compound, system, functional, remark, result
a-InGaZnO (In:Ga:Zn = 4:2:3), "In atom (bonded to 6 O; 3.79 Å from the defect) at an O vacancy (charge 0; the missing O was bonded to 1 In, 1 Ga and 1 Zn; nearest metals Ga at 1.5 Å, Zn at 1.6 Å, In at 2.1 Å, In at 3.2 Å and In at 3.4 Å)", DFT (r2SCAN), not checked against measurements; a learned potential made the glass; with the core hole its sign may differ, initial-state In 1s binding-energy shift (relative to its element's mean in the defect-free film) -0.04 eV; initial-state In 1s binding-energy shift (relative to the same atom without the defect) -0.01 eV
amorphous In-Ga oxide (In:Ga = 3:1), "In atom (bonded to 6 O; 3.83 Å from the defect) at an O vacancy (charge 0; the missing O was bonded to 4 In; nearest metals In at 1.8 Å, In at 2.2 Å, In at 2.3 Å, In at 2.4 Å and Ga at 3.6 Å)", DFT (r2SCAN), not checked against measurements; a learned potential made the glass; with the core hole its sign may differ, initial-state In 1s binding-energy shift (relative to its element's mean in the defect-free film) -0.23 eV; initial-state In 1s binding-energy shift (relative to the same atom without the defect) 0.36 eV
a-InGaZnO (In:Ga:Zn = 5:1:3), "In atom (bonded to 6 O; 3.66 Å from the defect) at interstitial H (charge -1; as H on metal; nearest metals In at 1.8 Å, In at 2.1 Å, Zn at 2.3 Å, In at 3.2 Å and In at 3.3 Å)", DFT (r2SCAN), "not checked against measurements; a learned potential made the glass; usually not the lowest form at this charge; includes a lasting rearrangement of the glass; without the cell's charged background, about 0.2 eV higher per unit of positive charge; with the core hole its sign may differ", initial-state In 1s binding-energy shift (relative to its element's mean in the defect-free film) -0.16 eV; initial-state In 1s binding-energy shift (relative to the same atom without the defect) 0.03 eV
melt-quenched amorphous InGaZnO4 (quench rate 3 K/ps), "In atom (with a share of the trapped electrons; neighbours O at 2.10, 2.10, 2.14, 2.29 and 2.32 Å; nearest metal Ga at 2.99 Å; 2.0 Å from the defect) at an O vacancy (charge 0; the missing O was bonded to 3 In and 1 Zn; nearest metals In at 1.4 Å, In at 2.0 Å, In at 2.7 Å, Zn at 2.7 Å and Ga at 3.1 Å)", DFT (r2SCAN), not checked against measurements; a learned potential made the glass; it may ionize in a larger cell; with the core hole its sign may differ, initial-state In 1s binding-energy shift (relative to its element's mean in the defect-free film) -0.11 eV; initial-state In 1s binding-energy shift (relative to the same atom without the defect) 0.39 eV
a-InGaZnO (In:Ga:Zn = 3:1:1), "In atom (bonded to 5 O; 3.48 Å from the defect) at an O vacancy holding two H (charge 0; as two H on metals; the missing O was bonded to 1 In and 3 Zn; nearest metals Zn at 1.9 Å, Zn at 2.1 Å, In at 2.1 Å, Zn at 2.8 Å and Zn at 3.3 Å)", DFT (r2SCAN), not checked against measurements; a learned potential made the glass; with the core hole its sign may differ, initial-state In 1s binding-energy shift (relative to its element's mean in the defect-free film) 0.11 eV; initial-state In 1s binding-energy shift (relative to the same atom without the defect) -0.05 eV
amorphous ternary oxide containing indium and zinc in a mole ratio of 2 to 1, "In atom (neighbours O at 2.12, 2.17, 2.17, 2.20, 2.21 and 2.24 Å; nearest metal Zn at 3.02 Å), defect-free, quenched sample 1", DFT (r2SCAN), not checked against measurements; a learned potential made the glass, initial-state In 1s binding-energy shift (relative to its element's mean in the defect-free film) -0.29 eV
a-InGaZnO (In:Ga:Zn = 10:1:1), "In atom (bonded to 6 O; 3.66 Å from the defect) at an O vacancy holding one H (charge -1; as H on metal; the missing O was bonded to 4 In; nearest metals In at 2.2 Å, In at 2.2 Å, In at 2.2 Å, In at 2.3 Å and In at 3.6 Å)", DFT (r2SCAN), "not checked against measurements; a learned potential made the glass; it may ionize in a larger cell; metals trap two of the electrons, and in HSE06 such forms are almost never as stable as charge +1; without the cell's charged background, about 0.2 eV higher per unit of positive charge; with the core hole its sign may differ", initial-state In 1s binding-energy shift (relative to its element's mean in the defect-free film) 0.19 eV; initial-state In 1s binding-energy shift (relative to the same atom without the defect) 0.07 eV
a-InGaZnO (In:Ga:Zn = 3:1:2), "In atom (bonded to 5 O; 2.64 Å from the defect) at an O vacancy holding one H (charge +1; as H on metal; the missing O was bonded to 3 In; nearest metals In at 2.1 Å, In at 2.2 Å, In at 2.6 Å, Zn at 3.3 Å and Zn at 3.5 Å)", DFT (r2SCAN), "not checked against measurements; a learned potential made the glass; without the cell's charged background, about 0.2 eV higher per unit of positive charge; with the core hole its sign may differ", initial-state In 1s binding-energy shift (relative to its element's mean in the defect-free film) 0.00 eV; initial-state In 1s binding-energy shift (relative to the same atom without the defect) -0.17 eV
a-InGaZnO (In:Ga:Zn = 1:3:2), "In atom (bonded to 5 O; 3.88 Å from the defect) at interstitial H (charge -1; as H on metal; nearest metals Ga at 1.5 Å, Zn at 2.5 Å, In at 2.5 Å, Ga at 3.0 Å and Zn at 3.4 Å)", DFT (r2SCAN), "not checked against measurements; a learned potential made the glass; usually not the lowest form at this charge; without the cell's charged background, about 0.2 eV higher per unit of positive charge; with the core hole its sign may differ", initial-state In 1s binding-energy shift (relative to its element's mean in the defect-free film) -0.35 eV; initial-state In 1s binding-energy shift (relative to the same atom without the defect) -0.54 eV
amorphous In-Ga oxide (In:Ga = 1:1), "In atom (bonded to 6 O; 3.86 Å from the defect) at interstitial H (charge -1; as H on metal; nearest metals Ga at 1.6 Å, Ga at 2.5 Å, Ga at 2.5 Å, In at 2.9 Å and Ga at 3.2 Å)", DFT (r2SCAN), "not checked against measurements; a learned potential made the glass; usually not the lowest form at this charge; without the cell's charged background, about 0.2 eV higher per unit of positive charge; with the core hole its sign may differ", initial-state In 1s binding-energy shift (relative to its element's mean in the defect-free film) 0.25 eV; initial-state In 1s binding-energy shift (relative to the same atom without the defect) 0.00 eV
a-InGaZnO (In:Ga:Zn = 2:1:2), "In atom (bonded to 4 O; to 5 O without the defect; 2.44 Å from the defect) at an O vacancy (charge +2; the missing O was bonded to 2 In, 1 Ga and 1 Zn; nearest metals Ga at 2.1 Å, Zn at 2.4 Å, In at 2.4 Å, In at 2.6 Å and Ga at 3.2 Å)", DFT (r2SCAN), "not checked against measurements; a learned potential made the glass; without the cell's charged background, about 0.2 eV higher per unit of positive charge; with the core hole its sign may differ", initial-state In 1s binding-energy shift (relative to its element's mean in the defect-free film) 0.58 eV; initial-state In 1s binding-energy shift (relative to the same atom without the defect) 0.49 eV
a-InGaZnO (In:Ga:Zn = 2:3:1), "In atom (bonded to 5 O and 1 H; to 5 O without the defect; 2.17 Å from the defect) at an O vacancy holding two H (charge 0; as two H on metals; the missing O was bonded to 2 In, 1 Ga and 1 Zn; nearest metals In at 1.8 Å, Ga at 2.1 Å, Zn at 2.4 Å, In at 2.4 Å and In at 3.4 Å)", DFT (r2SCAN), not checked against measurements; a learned potential made the glass; with the core hole its sign may differ, initial-state In 1s binding-energy shift (relative to its element's mean in the defect-free film) 0.19 eV; initial-state In 1s binding-energy shift (relative to the same atom without the defect) 0.22 eV
amorphous In-Ga-Zn oxide (In:Ga:Zn = 2:1:1), "In atom (neighbours O at 2.04, 2.11, 2.13, 2.16, 2.17 and 2.54 Å; nearest metal Zn at 3.16 Å; 3.64 Å from the defect) at an O vacancy (charge +2; the missing O was bonded to 1 In and 2 Ga; nearest metals Ga at 2.3 Å, In at 2.5 Å, Ga at 2.6 Å, In at 3.1 Å and In at 3.6 Å)", DFT (r2SCAN), "not checked against measurements; a learned potential made the glass; without the cell's charged background, about 0.2 eV higher per unit of positive charge; with the core hole its sign may differ", initial-state In 1s binding-energy shift (relative to its element's mean in the defect-free film) -0.84 eV; initial-state In 1s binding-energy shift (relative to the same atom without the defect) -0.63 eV
a-InGaZnO (In:Ga:Zn = 1:1:2), "In atom (neighbours O at 2.05, 2.07, 2.17, 2.20 and 2.22 Å; nearest metal Zn at 2.92 Å; 2.39 Å from the defect) at an O vacancy (charge +2; the missing O was bonded to 1 In and 3 Zn; nearest metals Zn at 2.0 Å, Zn at 2.0 Å, Zn at 2.3 Å, In at 2.4 Å and In at 3.3 Å)", DFT (r2SCAN), "not checked against measurements; a learned potential made the glass; includes a lasting rearrangement of the glass; without the cell's charged background, about 0.2 eV higher per unit of positive charge; with the core hole its sign may differ", initial-state In 1s binding-energy shift (relative to its element's mean in the defect-free film) 0.44 eV; initial-state In 1s binding-energy shift (relative to the same atom without the defect) 0.63 eV
amorphous ternary oxide containing indium and zinc in a mole ratio of 1 to 1, "In atom (neighbours O at 2.07, 2.14, 2.20 and 2.21 Å; H at 1.81 Å; nearest metal Zn at 2.94 Å; 1.81 Å from the defect) at interstitial H (charge -1; as H on metal; nearest metals In at 1.8 Å, Zn at 2.3 Å, Zn at 2.6 Å, Zn at 2.7 Å and In at 3.2 Å)", DFT (r2SCAN), "not checked against measurements; a learned potential made the glass; usually not the lowest form at this charge; without the cell's charged background, about 0.2 eV higher per unit of positive charge; with the core hole its sign may differ", initial-state In 1s binding-energy shift (relative to its element's mean in the defect-free film) -0.36 eV; initial-state In 1s binding-energy shift (relative to the same atom without the defect) -0.61 eV
amorphous In-Zn oxide (In:Zn = 1:2), "In atom (bonded to 5 O; to 6 O without the defect; 3.19 Å from the defect) at an O vacancy (charge 0; the missing O was bonded to 3 In and 1 Zn; nearest metals In at 1.2 Å, Zn at 2.1 Å, In at 2.3 Å, In at 3.1 Å and In at 3.2 Å)", DFT (r2SCAN), not checked against measurements; a learned potential made the glass; the structure isn't a minimum in HSE06; with the core hole its sign may differ, initial-state In 1s binding-energy shift (relative to its element's mean in the defect-free film) 0.01 eV; initial-state In 1s binding-energy shift (relative to the same atom without the defect) -0.01 eV